Simulation summary

compound, case, functional, remark, ¹⁷O quadrupole coupling C_Q (eQV_zz/h) [MHz]
"InGaZnO4 (amorphous, quench rate = 270 K/ps)", "O atom (bonded to 2 Ga and 1 Zn at 1.83 to 1.92 Å), quenched sample no. 8, free of defects", r²SCAN with semicore states, such values missed their lab check; a learned potential made the glass, 4.62